First-principles data

1. Ba2Pd(AsO4)2 in C2/m, #12: r2SCAN + SOC valence-band spin-splitting energy 0.00 meV, k-linear spin-splitting coefficient of the valence band 0.00 eV Å, SOC-induced conduction-band spin splitting 0.00 meV, spin-splitting coefficient α for conduction electrons 0.00 eV Å
2. Ca3Ag4Ga2 in C2/m, #12: r2SCAN ρλ product along the least favorable axis 37.4 ×10⁻¹⁶ Ω m²
3. Sr4PdPt2 in Cm, #8: r2SCAN 4d-projected electron count per Pd site in the occupied bands 9.7, occupied Pd 4d band centre relative to E_F -2.39 eV, 5d-projected electron count per Pt site in the occupied bands 9.5, occupied Pt 5d band centre relative to E_F -2.56 eV
4. PbZn2(BO3)2 in Pccn, #56: r2SCAN a-axis electron effective mass 0.64 mₑ, conduction-band effective mass along c 0.65 mₑ, effective mass of electrons along the crystallographic b axis 1.1 mₑ
5. Pt4Ag5 in Cm, #8: r2SCAN smallest platinum–platinum separation d_min 2.76 Å, smallest silver–silver separation d_min 2.78 Å, nearest-neighbour Pt–Ag distance 2.80 Å
6. Ta6Nb3Mo in P21/m, #11: r2SCAN nearest-neighbour Ta–Mo distance 2.76 Å, nearest-neighbour Ta–Nb distance 2.82 Å, smallest tantalum–tantalum separation d_min 2.83 Å
7. PaRu2Au in P4/mmm: r2SCAN ΔH_f -0.5 eV per atom
8. BaRh6Bi4 in P-6m2, #187: r2SCAN interband contribution to ε_2 at 0.5 eV 43, interband contribution to ε_2 at 0.75 eV 35, interband contribution to ε_2 at 1 eV 29, interband contribution to ε_2 at 1.25 eV 32, interband contribution to ε_2 at 1.5 eV 26, interband contribution to ε_2 at 2 eV 23
9. Tl3PbIn3I8 in R-3m, #166: r2SCAN+rVV10 EFG tensor eigenvalue V_zz for Tl 2.70 ×10²¹ V/m², η_Q(Tl) 0.62, EFG tensor eigenvalue V_zz for Pb 0.146 ×10²¹ V/m², η_Q(Pb) 0.00, EFG tensor eigenvalue V_zz for In 1.01 ×10²¹ V/m², η_Q(In) 0.54
10. PuBr4 in C2/c, #15: HSE06 theoretical band gap E_g 1.6 eV
11. AgBi2S4 in Fd-3m: r2SCAN+rVV10 ΔH_f -0.3 eV per atom
12. Rb2CuInCl6 in Fm-3m, #225: r2SCAN+rVV10 mean net atomic charge of Rb from Bader analysis 0.88 e, mean net atomic charge of Cu from Bader analysis 0.78 e, mean net atomic charge of In from Bader analysis 1.67 e, mean net atomic charge of Cl from Bader analysis -0.70 e
13. KAu4In6 in P-6m2: r2SCAN Re ε_r at 633 nm wavelength -18, dielectric loss factor ε″ at 633 nm wavelength 18
14. CaRhZn in Pnma, #62: r2SCAN 4d-projected electron count per Rh site in the occupied bands 9.0, occupied Rh 4d band centre relative to E_F -1.72 eV, 3d-projected electron count per Zn site in the occupied bands 10, occupied Zn 3d band centre relative to E_F -6.97 eV
15. LaAgOS in P4/nmm: r2SCAN 2p-projected electron count per O site in the occupied bands 4.7, VBM-referenced center of mass of the occupied O 2p partial DOS -2.69 eV, 3p-projected electron count per S site in the occupied bands 4.9, VBM-referenced center of mass of the occupied S 3p partial DOS -2.39 eV
16. FePtSnO6 in P42nm, #102: r2SCAN+U normalized volume derivative of the magnetic moment, (V/M)(dM/dV) 0.21, bulk modulus (K) 214 GPa
17. CoNi9Rh2 in P4/mmm, #123: r2SCAN mean Bader atomic volume of cobalt 10.4 Å3, mean Bader atomic volume of nickel 10.6 Å3, mean Bader atomic volume of rhodium 14.5 Å3
18. C15H18BrNO3 in P21, #4: r2SCAN + SOC r²SCAN bandgap including SOC 2.85 eV
19. Ta5VMn4 in P4/mmm, #123: r2SCAN net magnetic moment μ 0.0 Bohr magnetons per atom
20. Tl2LaCeSe4 in P2/m: HSE06 theoretical E_g^dir 2.22 eV
21. BaGaH4I in C2/m, #12: HSE06 theoretical band gap E_g 4.0 eV
22. RbZnInBr4 in P21/m, #11: HSE06 theoretical E_g^dir 4.24 eV, theoretical band gap in the presence of spin-orbit coupling 3.94 eV
23. Mg6IrAg5 in Immm, 193Ir Mössbauer spectrum: r2SCAN δ_IS (Ir, rel. to Ir metal) 0.13 mm/s
24. Y2CrN4 in P21/m, #11: r2SCAN mean Bader atomic volume of yttrium 13.1 Å3, mean Bader atomic volume of chromium 7.2 Å3, mean Bader atomic volume of nitrogen 15.0 Å3
25. CaCu2Zn5 in Immm, #71: r2SCAN volume 16 A^3/atom
26. MgSn4 in P21/c, #14: r2SCAN intensity reflection coefficient at 450 nm 65 %, intensity reflection coefficient at 550 nm 69 %, intensity reflection coefficient at 633 nm 67 %, intensity reflection coefficient at 650 nm 67 %
27. La2Ni4PdAs3 in P-4m2: r2SCAN L* 74, a* 1, CIELAB yellow-blue coordinate b* 3, C*_ab 3
28. KCaHfSbO6 in F-43m, #216: r2SCAN abs(C_Q) for O 4.48 MHz, highest NQR transition frequency for O 1.25 MHz
29. Ca2PtGa3 in P63/mmc, #194: r2SCAN bulk modulus B 80 GPa
30. BaAg2GeTe3S in P1, #1: r2SCAN+rVV10 theoretical minimum vertical band gap in the presence of SOC 0.26 eV
31. Mg3Au2Al7 in R-3m, #166: r2SCAN bare Drude plasma energy 6.05 eV, minimum unscreened ħω_p over polarizations 3.46 eV, position of the lowest plasmon resonance 14.50 eV, plasmonic quality factor −ε_1/ε_2 at 633 nm 0.75, total solar absorptance of an opaque surface 22 %, light transmittance τ_v of a 10 nm layer 11 %
32. MgNiGe in I4/mmm, #139: r2SCAN ΔH_f -0.3 eV per atom